Crystal; Symmetry; Method; Mo 4d PDOS at EF (states/eV/Mo atom); Co 3d PDOS at EF (states/eV/Co atom); Ir 5d PDOS at EF (states/eV/Ir atom)
hexagonal Mo-Co-Ir compound Mo2Co3Ir3; P-6m2; r2SCAN; 0.46; 0.44; 0.25